First-principles data

crystal & theory & remark & result \\
\hline
amorphous (In$_{2}$O$_{3}$)$_{0.409}$(SnO$_{2}$)$_{0.485}$(Ga$_{2}$O$_{3}$)$_{0.106}$ & r²SCAN+rVV10 & a learned potential made the glass & harmonic phonon specific heat at 100 K 0.164 J/g·K; harmonic phonon specific heat at 150 K 0.241 J/g·K; harmonic phonon specific heat at 200 K 0.300 J/g·K; harmonic phonon specific heat at 250 K 0.344 J/g·K; harmonic phonon specific heat at 300 K 0.376 J/g·K; harmonic phonon specific heat at 400 K 0.416 J/g·K \\
amorphous Fe$_{67}$Ti$_{19}$Zr$_{14}$ & DFT-r2SCAN & a learned potential made the glass; some cells are partly ordered & harmonic phonon specific heat at 100 K 0.247 J/g·K; harmonic phonon specific heat at 150 K 0.324 J/g·K; harmonic phonon specific heat at 200 K 0.361 J/g·K; harmonic phonon specific heat at 250 K 0.381 J/g·K; harmonic phonon specific heat at 300 K 0.392 J/g·K; harmonic phonon specific heat at 400 K 0.404 J/g·K \\
amorphous La88Si12 oxide & r²SCAN+rVV10 & a learned potential made the glass & harmonic phonon specific heat at 500 K 0.391 J/g·K; harmonic phonon specific heat at 600 K 0.400 J/g·K \\
amorphous Mo60W40 & DFT-r2SCAN & a learned potential made the glass; some cells are partly ordered & harmonic phonon specific heat at 500 K 0.187 J/g·K; harmonic phonon specific heat at 600 K 0.188 J/g·K \\
amorphous (SiO$_{2}$)$_{0.61}$(SrO)$_{0.39}$ & r²SCAN+rVV10 & a learned potential made the glass & harmonic phonon specific heat at 100 K 0.250 J/g·K; harmonic phonon specific heat at 150 K 0.359 J/g·K; harmonic phonon specific heat at 200 K 0.444 J/g·K; harmonic phonon specific heat at 250 K 0.512 J/g·K; harmonic phonon specific heat at 300 K 0.567 J/g·K; harmonic phonon specific heat at 400 K 0.648 J/g·K \\
amorphous Hf$_{0.8}$Zr$_{0.11}$Mg$_{0.09}$O$_{1.057}$N$_{0.569}$ & r²SCAN+rVV10 & a learned potential made the glass & harmonic phonon specific heat at 500 K 0.325 J/g·K; harmonic phonon specific heat at 600 K 0.335 J/g·K \\
amorphous Si$_{31}$C$_{43}$H$_{26}$ (at.%, mass density 1.889 g cm⁻³) & r²SCAN+rVV10 & a learned potential made the glass & harmonic phonon specific heat at 100 K 0.192 J/g·K; harmonic phonon specific heat at 150 K 0.371 J/g·K; harmonic phonon specific heat at 200 K 0.550 J/g·K; harmonic phonon specific heat at 250 K 0.714 J/g·K; harmonic phonon specific heat at 300 K 0.857 J/g·K; harmonic phonon specific heat at 400 K 1.07 J/g·K \\
amorphous Si$_{0.35}$Ba$_{0.33}$Al$_{0.32}$O$_{1.025}$N$_{0.324}$ & r²SCAN+rVV10 & a learned potential made the glass & harmonic phonon specific heat at 100 K 0.202 J/g·K; harmonic phonon specific heat at 150 K 0.290 J/g·K; harmonic phonon specific heat at 200 K 0.363 J/g·K; harmonic phonon specific heat at 250 K 0.422 J/g·K; harmonic phonon specific heat at 300 K 0.470 J/g·K; harmonic phonon specific heat at 400 K 0.538 J/g·K \\
amorphous W$_{64}$Mo$_{36}$ & DFT-r2SCAN & a learned potential made the glass; some cells are partly ordered & harmonic phonon specific heat at 500 K 0.161 J/g·K; harmonic phonon specific heat at 600 K 0.162 J/g·K \\
amorphous Mo$_{38}$W$_{18}$Ni$_{13}$Si$_{31}$ & DFT-r2SCAN & a learned potential made the glass & harmonic phonon specific heat at 500 K 0.279 J/g·K; harmonic phonon specific heat at 600 K 0.282 J/g·K \\
amorphous Co$_{66}$Ta$_{12}$B$_{22}$ & DFT-r2SCAN & a learned potential made the glass & harmonic phonon specific heat at 500 K 0.372 J/g·K; harmonic phonon specific heat at 600 K 0.379 J/g·K \\
amorphous Si$_{15}$Sb$_{21}$Te$_{64}$ & r²SCAN+rVV10 & a learned potential made the glass & harmonic phonon specific heat at 100 K 0.170 J/g·K; harmonic phonon specific heat at 150 K 0.192 J/g·K; harmonic phonon specific heat at 200 K 0.203 J/g·K; harmonic phonon specific heat at 250 K 0.210 J/g·K; harmonic phonon specific heat at 300 K 0.214 J/g·K; harmonic phonon specific heat at 400 K 0.218 J/g·K \\
amorphous (SiO$_{2}$)$_{0.81}$(CaO)$_{0.19}$ & r²SCAN+rVV10 & a learned potential made the glass; the cells have voids & harmonic phonon specific heat at 500 K 0.944 J/g·K; harmonic phonon specific heat at 600 K 1.00 J/g·K \\
amorphous Co$_{72}$Ta$_{10}$Si$_{18}$ & DFT-r2SCAN & a learned potential made the glass & harmonic phonon specific heat at 500 K 0.366 J/g·K; harmonic phonon specific heat at 600 K 0.371 J/g·K \\
amorphous (ZnO)$_{0.488}$(ZrO$_{2}$)$_{0.349}$(In$_{2}$O$_{3}$)$_{0.163}$ & r²SCAN+rVV10 & a learned potential made the glass & harmonic phonon specific heat at 500 K 0.504 J/g·K; harmonic phonon specific heat at 600 K 0.518 J/g·K \\
amorphous In88Al6Si6 oxide & r²SCAN+rVV10 & a learned potential made the glass & harmonic phonon specific heat at 100 K 0.170 J/g·K; harmonic phonon specific heat at 150 K 0.246 J/g·K; harmonic phonon specific heat at 200 K 0.305 J/g·K; harmonic phonon specific heat at 250 K 0.347 J/g·K; harmonic phonon specific heat at 300 K 0.379 J/g·K; harmonic phonon specific heat at 400 K 0.418 J/g·K \\